First-principles data

PBEsol ΔSCF on HSE06 geometries run on a-Al2O3/a-SiO2 stack, Si atom (bonded to 4 O at 1.59 to 1.83 Å; 2.3 Å from the defect's centre; 2.2 Å into the amorphous SiO2 from the interface) at an O vacancy (charge +2; 3.1 Å into the amorphous SiO2 from the interface) in a stack (remark: atoms' shifts narrowly missed their lab check; one small model of the interface; atoms move off their sites; the frozen core made Si's shifts 12% too large in test molecules) finished: final-state (screening) part of the Si 2p shift (relative to the mean line inside the amorphous SiO2 without the defect) = -0.15 eV
PBEsol ΔSCF on HSE06 geometries run on HfO2/SiO2 on Si0.75Ge0.25(001) strained to Si, Si atom (bonded to 1 O at 1.63 Å, 1 S at 1.99 Å and 2 Ge at 2.45 to 2.46 Å; bonded to the added S; 0.1 Å into the Si0.75Ge0.25 from the Si0.75Ge0.25/SiO2 interface at the channel's lower face) at a Si dangling bond (backed by two Ge and one O) with added S (charge 0; spin moment 1 μB; 0.8 Å into the amorphous SiO2 from the Si0.75Ge0.25/SiO2 interface at the channel's lower face) in a stack (remark: atoms' shifts narrowly missed their lab check; one small model of the interface; the alloy is an ordered stand-in; includes a move of the unpaired electrons, which photoemission may not show; the frozen core made Si's shifts 12% too large in test molecules) finished: final-state (screening) part of the Si 2p shift (relative to the same atom without the defect) = -0.43 eV
PBEsol ΔSCF on HSE06 geometries run on a-Hf0.5Zr0.5O2/a-SiO2 stack, Si atom (bonded to 1 H at 1.43 Å and 3 O at 1.60 to 1.64 Å; bonded to the added H; 3.0 Å into the amorphous SiO2 from the interface) at interstitial H (charge -1; 2.5 Å into the amorphous SiO2 from the interface) in a stack (remark: atoms' shifts narrowly missed their lab check; one small model of the interface; the frozen core made Si's shifts 12% too large in test molecules) finished: final-state (screening) part of the Si 2p shift (relative to the mean line inside the amorphous SiO2 without the defect) = -0.17 eV